Simulation summary

Within LDA, a (100)-oriented surface of Al₃Pd in No. 62 (film 16.8 angstroms in thickness) is found to have a work function of 4.1 eV. Within r2SCAN+SOC, a (010)-oriented surface of Au₄InSn₂ in No. 55 (film 15.6 angstroms in thickness) is found to have a work function of 4.4 eV. A (100)-oriented surface of GePrRu in No. 129 (film 4.2 angstroms in thickness) was studied in BEEF-vdW, where its work function equals 3.7 eV. A slab model of the (101̄0) surface of Pd₂Te₃ (thickness of about 11 Å, with substitution of the outermost Te by Se) was studied in HSE06, where its work function equals 5.3 eV. A (010)-oriented surface of Bi₂CaNbO₈ in No. 65 (film 3.6 angstroms in thickness) was studied in PBEsol, where its work function equals 5.6 eV. Within r²SCAN, the (10-10) surface of ScNiSn in P-62m (6.2 Å film) is found to have a work function of 3.7 eV. A (101̄1)-oriented surface of IrPt₂Sn₄ in No. 166 (film 10.9 angstroms in thickness) was studied in HSE06, where its work function equals 4.3 eV. A (100) film of CaPdAuGa2 (about 8 Å thick (on the ordered crystal's own axes)) was studied in WC, where its work function equals 3.9 eV. A freestanding sheet of Hf₃Te₈Ti in No. 166 (number of layers: 3) was studied in HSE06+D3(BJ), where its work function equals 4.9 eV. Within optB88-vdW, a (110)-oriented surface of CHf₄N in No. 109 (film 10.7 angstroms in thickness) is found to have a work function of 3.4 eV. A slab model of the (110) surface of In₃PtY₄ (about 10 Å thick, orientation given in the ordered crystal's axes, with scandium in place of the outermost yttrium) was studied in HISS, where its work function equals 3.9 eV. Within r²SCAN, a (100)-oriented surface of CMoW in No. 29 (film 9.0 angstroms in thickness) is found to have a work function of 4.3 eV. The (10-10) surface of CaSb in P63/mmc (12.3 Å film) was studied in MS-PBEl (remark: doubtful: the cells may differ in a second way, such as a distortion that only some of them made, so their differences needn't come from the stated change), where its work function equals 2.9 eV. The (100) surface of Ag2Cu5 in I4/mmm (5.5 Å film) was studied in PBEsol, where its work function equals 4.6 eV. A (010)-oriented surface of CHf₄N₅Zr₂ in No. 12 (film 9.6 angstroms in thickness) was studied in r²SCAN, where its work function equals 3.0 eV. A (0001) film of La2Pd6P (about 11 Å thick (on the ordered crystal's own axes)) was studied in WC, where its work function equals 4.3 eV. A neutral lanthanum monovacancy (V_{La}) in a sheet of LaSTe₂ (32-atom supercell) was studied in HISS (remark: doubtful), where its work function equals 5.6 eV. A (110)-oriented surface of Ca₂MgSr₂ in No. 139 (film 5.9 angstroms in thickness) was studied in r²SCAN, where its work function equals 2.6 eV. A (100)-oriented surface of Cu₃InSe₄ in No. 121 (film 8.4 angstroms in thickness) was studied in r²SCAN, where its work function equals 5.2 eV. A (110)-oriented surface of LiNi₂Si in No. 225 (film 7.7 angstroms in thickness) was studied in HSE06, where its work function equals 4.0 eV. The (11-20) surface of SrGe2 in R-3m (6.2 Å film) was studied in PBEsol+D3(BJ), where its work function equals 2.9 eV. Within r²SCAN, a (100)-oriented surface of CoMo₃Ni₂Si₃ in No. 44 (film 5.5 angstroms in thickness) is found to have a work function of 4.7 eV. Within MS-PBEl, a (112̄0)-oriented surface of Au₂Sb in No. 194 (film 8.3 angstroms in thickness) is found to have a work function of 4.6 eV. A (101̄0)-oriented surface of NiSi₂Sr in No. 166 (film 5.6 angstroms in thickness) was studied in PBEsol, where its work function equals 3.5 eV.